Calculated properties

Crystal  Case  Functional  Remark  Result
(101)-oriented α-cristobalite SiO2 with surface Si–H species at an areal density of 4.9 nm⁻²  reaction Ru(PhEt)(Et-chd) → RuC16H22(H)* (in which its Ru-C bond parts, with what it took from the surface in brackets; Ru(PhEt)(Et-chd) = (1-ethyl-1,4-cyclohexadiene)(ethylbenzene)ruthenium), surface cell area 1.63 nm², p = 10 Pa  transition-state theory on HSE06-D3(BJ)//r²SCAN+rVV10  r2SCAN+rVV10 missed its lab check on sticking probabilities; a lower path may exist; the product can fall back, so it assumes a further step that takes 1 s; with estimated vibrations  log10 of the net rate per site in s⁻¹, ignoring competing reactions (150 °C) -12.0; log10 of the net rate per site in s⁻¹, ignoring competing reactions (250 °C) -9.8; log10 of the net rate per site in s⁻¹, ignoring competing reactions (350 °C) -9.2; log10 of the net rate per site in s⁻¹, ignoring competing reactions (450 °C) -9.8
Cu(111) (clean surface)  reaction [C4H7O2]* + Hf(NMe2)4 → NMe2* + [C4H7O2]Hf(NMe2)3* (Hf(NMe2)4 = tetrakis(dimethylamido)hafnium) at a full inhibitor layer of butanoic acid (bound by nPrCOOH → C4H7O2* + ½ H2; 6.1 per nm²), surface cell area 1.48 nm², p = 10 Pa  transition-state theory on rev-vdW-DF2//r²SCAN+rVV10  not checked against measurements; a surface atom is drawn up, over an unknown barrier; from a constrained structure, not a true saddle; the final products' energy is unknown; with estimated vibrations  log10 of the net rate per site in s⁻¹, ignoring competing reactions (150 °C) -45.5; log10 of the net rate per site in s⁻¹, ignoring competing reactions (250 °C) -37.8; log10 of the net rate per site in s⁻¹, ignoring competing reactions (350 °C) -32.6
amorphous HfO2 slab terminated by 6.7 F per nm²  reaction [C4H9S]* + MoCl5 → Cl* + [C4H9S]MoCl4 at a full inhibitor layer of butanethiol (bound by BuSH + F* → C4H9S* + HF; 4.2 per nm²), less one molecule per cell,, surface cell area 1.19 nm², p = 10 Pa  transition-state theory on HSE06-D3(BJ)//r²SCAN+rVV10  not checked against measurements; from a constrained structure, not a true saddle; one patch of a glass that a learned potential made; the slab has a lower form; the top may be a constrained point on the way into the layer; with estimated vibrations  log10 of the net rate per site in s⁻¹, ignoring competing reactions (250 °C) 3.2; log10 of the net rate per site in s⁻¹, ignoring competing reactions (400 °C) 2.1; log10 of the net rate per site in s⁻¹, ignoring competing reactions (550 °C) 1.5
clean TiN(100) surface  reaction Ru(cymene)(chd) → Ru(chd)* + cymene* (Ru(cymene)(chd) = (1,3-cyclohexadiene)(p-cymene)ruthenium) at a full inhibitor layer of butanethiol (bound by BuSH → C4H9S* + ½ H2; 5.6 per nm²), surface cell area 1.78 nm², p = 10 Pa  transition-state theory on r²SCAN+rVV10  not checked against measurements; a structure isn't fully relaxed; a surface atom is drawn up, over an unknown barrier; from a constrained structure, not a true saddle; its electronic state is in doubt; the final products' energy is unknown; the reference layer relaxed to a lower form; the top may be a constrained point on the way into the layer; with estimated vibrations  log10 of the net rate per site in s⁻¹, ignoring competing reactions (150 °C) -99.0; log10 of the net rate per site in s⁻¹, ignoring competing reactions (250 °C) -80.6; log10 of the net rate per site in s⁻¹, ignoring competing reactions (350 °C) -68.0
bare Ru(0001)  reaction Ru(EtCp)2 → C14H17Ru* + H* (by C-H scission; Ru(EtCp)2 = bis(ethylcyclopentadienyl)ruthenium) at a full inhibitor layer of (3-aminopropyl)triethoxysilane (bound by APTES → SiC9H22NO3* + ½ H2; 1.3 per nm²), 1.57 nm² cell, gas at 10 Pa  transition-state theory on r²SCAN+rVV10  not checked against measurements; assumes that the H is carried off; the inhibitors move aside, over an unknown barrier; with estimated vibrations  log10 of the net rate per site in s⁻¹, ignoring competing reactions (150 °C) 3.8; log10 of the net rate per site in s⁻¹, ignoring competing reactions (250 °C) 2.9; log10 of the net rate per site in s⁻¹, ignoring competing reactions (350 °C) 2.2
W(110)-(2×1)-O (0.5 ML, threefold hollow sites)  reaction Ru(tmm)(CO)3 → Ru(tmm)(CO)2* + CO* (Ru(tmm)(CO)3 = tricarbonyl(trimethylenemethane)ruthenium) at a full inhibitor layer of (dimethylamino)trimethylsilane (bound by SiMe3(NMe2) → SiC3H9* + C2H6N*; 1.2 per nm²), less one molecule per cell,, surface cell area 1.70 nm², p = 10 Pa  transition-state theory on rev-vdW-DF2//r²SCAN+rVV10  not checked against measurements; from a constrained structure, not a true saddle; other bonds change too; the product can fall back, so it assumes a further step that takes 1 s; the top may be a constrained point on the way into the layer; with estimated vibrations  log10 of the net rate per site in s⁻¹, ignoring competing reactions (150 °C) -11.1; log10 of the net rate per site in s⁻¹, ignoring competing reactions (250 °C) -11.9; log10 of the net rate per site in s⁻¹, ignoring competing reactions (350 °C) -12.5